Calculated properties

[PET-OMAD-S (machine-learned potential)] SnGeSi₄ [I4̄m2]: bulk modulus B = 74 GPa
[PET-OMAD-S (machine-learned potential)] ZrSc₃N₄ [Pm3̄m]: bulk modulus B = 207 GPa